Simulation summary

carbon disulfide (No. 64) was studied in r2SCAN+D3(BJ), where its lowest zone-centre optic mode frequency (negative when imaginary) equals 38.65 1/cm.
Within r2SCAN+rVV10, Ge2Sb2Se5 (No. 164) (P-3m1 order with 14% unlike pairs) is found to have an average volume per atom of 25.3 Å³ per atom.
Within r2SCAN+D3(BJ), Ti3Se4Te2 (No. 156) (at 3 GPa) is found to have an a of 3.509 Å, a length of lattice vector c of 19.21 Å, a density of 5.795 g/cm³, an average nearest-neighbour interatomic distance of 2.617 Å and an average Ti-site bond length (6 nearest neighbors) of 2.618 Å.
Within LDA, B6NP5 (Pmm2) (+3% biaxial strain in the (001) plane) is found to have a calculated Eg of 0.74 eV.
HgK2SiTe4 (No. 132) (P-42m order with 0% unlike pairs) was studied in LDA (remark: doubtful: it includes the strain energy of another functional's geometry), where its configurational energy (I-42m ordering taken as zero) equals 45.51 meV atom⁻¹.
PbIn2Zr5 (No. 139) was studied in vdW-DF-cx (remark: doubtful: it includes the strain energy of another functional's geometry), where its formation enthalpy equals -0.28 eV atom⁻¹.
RuCoZr2Si2 (No. 12) was studied in PBEsol, where its formation enthalpy equals -0.91 eV atom⁻¹.
Nb4Ge3 (I4/mmm) (on the lattice of Nb4Sn3) was studied in r2SCAN, where its density of electronic states g(E) within roughly 0.2 eV on either side of the Fermi level equals 0.727 states/eV per atom.